Calculated properties

N_O in a stack of (010)-oriented m-HfO2 between (001)-oriented TiN electrodes with an O excess of 7.5 nm⁻², d = 1.5 Å from the electrode's outermost plane, interface 1, 1 Hf + 1 Ti coordination, 9.4×10¹³ cm^-2 / DFT-r2SCAN (remark: one site in one model; includes a wider rearrangement of the stack; not checked against measurements) / formation energy with EF at the electrode Fermi level, relative to N2 and O2 molecules: 3.58 eV